Computed values

rVV10 run on Zr2TiS6 (space group C2/m), sheet, 2 layers finished: energy of cleavage = 0.40 J m⁻²
PET-OMat-S (machine-learned potential) run on Co₂PdNiGe₈ (space group C2) finished: v_t (polycrystal) = 2.419 km s⁻¹, Debye temperature derived from elastic moduli = 323.4 K
r²SCAN run on PbCdSnTe₃ (space group Imm2) finished: V/N = 31.8 A^3/atom
N12 run on MnPd₄(110) surface (space group I4/m), 8.6 Å thick film (remark: not the ground state) finished: work function φ = 4.55 eV
r²SCAN run on Mg₅Pd₄Sn (space group P4/mmm) finished: density of states within about 0.2 eV of the Fermi energy = 0.311 states/eV per atom
PBEsol run on ScCuSnS₃ (space group Cmc2₁) finished: K_0 = 39 GPa
DD-RSH-CAM run on Ga₂Al₄N₃P₃ (space group Cm), V_Ga× defect (3-fold site), periodic cell with 24 atoms (remark: doubtful) finished: calculated largest energy gap near the Fermi level = 0.644 eV, total spin magnetic moment of the cell = 1 μ_B
r²SCAN run on Pb₂SeTe (space group Pmmn), Te_Se× defect, supercell size: 32 atoms, reference: pure elements finished: E_form = 0.40 eV